{"compound": "NbRh2Zn", "space_group": "Fm-3m, no. 225", "method": "DFT-HSE06", "electronic density of states near the Fermi level (within about 0.2 eV) [states/eV per atom]": 0.540, "average Fermi velocity [10⁵ m/s]": 3.761}
{"compound": "YRh2NiB", "space_group": "P4/mmm", "system": "-2% uniaxial strain along [100]", "method": "DFT-HSE06", "electronic density of states near the Fermi level (within about 0.2 eV) [states/eV per atom]": 0.057, "energy difference ΔE with respect to the unstrained lattice [meV per atom]": 5.122, "longitudinal stress in uniaxial tension (+) or compression (−) [GPa]": -6.167}
{"compound": "full-Heusler ScPd2Sn", "system": "under uniaxial strain of +1% in the [001] direction", "method": "DFT (LDA)", "electronic density of states near the Fermi level (within about 0.2 eV) [states/eV per atom]": 0.498, "average Fermi velocity [10⁵ m/s]": 4.899}
{"compound": "SrPt5", "space_group": "P6/mmm, no. 191", "method": "HSEsol", "electronic density of states near the Fermi level (within about 0.2 eV) [states/eV per atom]": 0.442}
{"compound": "Ta2HfMoP4", "space_group": "P3m1, no. 156", "system": "keeping the Ta2NbMoP4 lattice", "method": "DFT-HSE06", "electronic density of states near the Fermi level (within about 0.2 eV) [states/eV per atom]": 0.194}
{"compound": "Ta2NbWCu2", "space_group": "Cmmm, no. 65", "system": "keeping the Ta2NbWRu2 lattice", "method": "DFT-PBEsol", "electronic density of states near the Fermi level (within about 0.2 eV) [states/eV per atom]": 0.627, "ħω_p (directional average) [eV]": 3.931, "bulk resistivity × MFP, directional mean [10⁻¹⁶ Ω m²]": 13.24}
{"compound": "Sr2SnPbSi", "space_group": "Pm, no. 6", "system": "(010) biaxial strain, ε = -2.4%", "method": "DFT-HSE06", "electronic density of states near the Fermi level (within about 0.2 eV) [states/eV per atom]": 0.280, "energy difference ΔE with respect to the unstrained lattice [meV per atom]": 11.73, "mean in-plane stress σ∥ (positive = tensile) [GPa]": -2.558}
{"compound": "MAX-phase Ti2GaN", "method": "optB88-vdW", "electronic density of states near the Fermi level (within about 0.2 eV) [states/eV per atom]": 0.418}